Computed values

| Compound | System | Theory | Remark | Gibbs energy rise at 25 °C (between the two points that set ωB97M-V's barrier) [kJ/mol] |
|---|---|---|---|---|
| aqueous cleavage of the Si-O bond of SiH(CH3)2-OSiH3 (a cluster model of a silylated oxide or low-k film) by water (helped by H3PO4) | 3 further explicit waters, etchant at 1 mol/L, associative path | B3LYP-D4/C-PCM | this method missed its lab check | 95.0 |
| F⁻-induced scission of the Sn–O bond of SnF3-OSi(OH)3 (a model cluster for Sn silicate) in water | 3 further explicit waters, etchant at 1 mol/L, a path on which the metal first binds the new group | B3LYP-D4/C-PCM | this method missed its lab check; rough, as its top isn't a saddle; the metal has fewer neighbors than in many solids, so may react far more easily than its film; the metal may hold too few waters; ωB97M-V's barriers on metals are below measured ones; forms with a further bridge, which can be much lower, were left out | 68.6 |